formula	space group	case	theory	lowest optical phonon frequency at Γ (imaginary shown as negative) [cm-1]
AsSeCl	P3m1, no. 156	P = 1 GPa	r²SCAN+D3(BJ)	98.33
hydrogen bromide phase III	-	P = 1 GPa	rVV10	55.17